## H-terminated 4H-SiC(000-1), reaction Al(CH3)3(g) + H* → Al(CH3)2* + CH4(g) (exchange with a surface group; the two bonds swap partners) at a surface C atom, 0.98 nm² supercell
r2SCAN+rVV10 results
final length of the Al-C bond formed in the reaction: 1.95 angstrom